First-principles data

formula  symmetry  case  method  remark  result
gallium(III) nitride (GaN)  -  substitutional Na on the Ga site (Na_{Ga})  r2SCAN  this charge state isn't settled  Bader charge of the Na atom (defect charge +1) 0.83 e; Bader charge of the Na atom (defect charge 0) 0.82 e
h-BN  P63/mmc  Na on B's site  r²SCAN+rVV10  -  Bader charge of the Na atom (defect charge 0) 0.85 e; Bader charge of the Na atom (defect charge -1) 0.85 e; Bader charge of the Na atom (defect charge -2) 0.85 e